With r²SCAN, we obtain for Pt$_{4}$Ag(101) surface in I4/m (9.9 Å thick film) a work function φ of 5.12 eV.
Calculations on NbPt$_{4}$Pd$_{2}$(100) surface in C2/m (8.7 Å thick film) with GGA-PBEsol yield a work function φ of 4.93 eV.
Calculations on tellurium-site selenium (Se$_{Te}$) in a sheet of zirconium monotelluride (1 out of 18) with GGA-PBEsol yield a work function φ of 3.66 eV.
With r²SCAN, we obtain for Rh$_{2}$ZnSn$_{4}$(10-11) surface in R-3m (3.7 Å thick film) a work function φ of 4.36 eV.
With DFT-LDA, we obtain for Zr$_{2}$ZnIn(110) surface in P4/mmm (8.6 Å thick film) a work function φ of 3.51 eV.
Calculations on the (11-20) surface of Au4In2Sb in R-3m (3.6 Å film) with r²SCAN yield a work function φ of 4.62 eV.
With GGA-PBEsol, we obtain for the (110) surface of Sr2Ca in I4/mmm (11.6 Å film) a work function φ of 2.58 eV.
With HSE, we obtain for Nb$_{4}$ZnSnC$_{2}$(11-20) surface in P-6m2 (4.8 Å thick film) a work function φ of 3.92 eV.
Calculations on ScNb$_{2}$B$_{6}$(10-10) surface in P6/mmm (9.3 Å thick film) with r2SCAN+D3(BJ) yield a work function φ of 4.89 eV.
With r²SCAN, we obtain for Nb$_{2}$Mo$_{3}$(100) surface in C2/m (19.4 Å thick film) a work function φ of 3.63 eV.
With HSE, we obtain for ordered Hf$_{0.5}$Ti$_{1.5}$CAs(11-20) surface in P3m1 (6.4 Å thick film) a work function φ of 3.92 eV.
With DFT-LDA, we obtain for ScNiC$_{2}$(100) surface in P4/nmm (10.0 Å thick film) a work function φ of 3.96 eV.
With r2SCAN+rVV10, we obtain for CrIr(11-20) surface in P-6m2 (12.0 Å thick film) (remark: doubtful: the cells may be in different spin or electronic states, so their differences needn't come from the stated change) a work function φ of 4.78 eV.
Calculations on Ta$_{4}$W(100) surface in I4/m (7.3 Å thick film) with r2SCAN+SOC yield a work function φ of 4.06 eV.
Calculations on ScMo$_{5}$(100) surface in Cmmm (11.1 Å thick film) with r2SCAN+SOC yield a work function φ of 4.39 eV.
Calculations on Ti$_{2}$WCu(110) surface in P4/mmm (8.9 Å thick film) with WC yield a work function φ of 4.54 eV.
Calculations on the (100) surface of TiNb7 in I4/mmm (9.2 Å film) with GGA-PBEsol yield a work function φ of 4.63 eV.
Calculations on CaRh$_{2}$Ge$_{2}$(100) surface in I4/mmm (6.2 Å thick film) with HSE yield a work function φ of 4.21 eV.
With HSE, we obtain for the (100) surface of GdScSi in I4/mmm (4.2 Å film) a work function φ of 3.00 eV.
Calculations on the (100) surface of V8Ir in I4/mmm (4.4 Å film) with r2SCAN+SOC yield a work function φ of 3.73 eV.
With HSE03, we obtain for a (10-10) thin film of CoPt$_{2}$O$_{6}$ (approximately 13 Å thick, indexed in the ordered unit cell, with S on the outermost O sites) (remark: doubtful: this k-mesh is coarse for a metal) a work function φ of 6.10 eV.
Calculations on YNbSi(100) surface in I4/mmm (5.9 Å thick film) with r²SCAN yield a work function φ of 3.67 eV.
Calculations on the (10-11) surface of Pd2CuSn4 in R-3m (11.0 Å film) with GGA-PBEsol yield a work function φ of 4.38 eV.
With r²SCAN, we obtain for FeIrCo$_{4}$(110) surface in Pmmm (6.2 Å thick film) (remark: not the ground state) a work function φ of 5.14 eV.
With r²SCAN, we obtain for Pt$_{6}$Ni$_{5}$Zn(001) surface in Immm (17.2 Å thick film) (remark: doubtful) a work function φ of 5.19 eV.
Calculations on the (100) surface of CeNi2Si2 in I4/mmm (6.0 Å film) with GGA-PBEsol yield a work function φ of 3.84 eV.
With GGA-PBEsol, we obtain for the (10-10) surface of Sc3RuPt2 in P-3m1 (3.9 Å film) a work function φ of 3.66 eV.
With r²SCAN, we obtain for Bi substituting for Se (next to 3 Ga) in a sheet of GaAlSe2 (25% Bi) (remark: doubtful) a work function φ of 5.12 eV.
Calculations on PtPd$_{8}$Zn$_{2}$(100) surface in C2/m (20.1 Å thick film) with DFT-LDA yield a work function φ of 4.82 eV.
With r2SCAN+SOC, we obtain for ZrIrP(10-10) surface in P-62m (16.6 Å thick film) a work function φ of 3.25 eV.
Calculations on Hf$_{4}$IrAs(101) surface in P4/mcc (8.4 Å thick film) with MS-PBEl (remark: doubtful: the differences between the cells may be largely numerical noise or rounding) yield a work function φ of 3.65 eV.
With HSE, we obtain for a (110) thin film of ScAuAgGa (slab thickness of about 9 Å) a work function φ of 4.04 eV.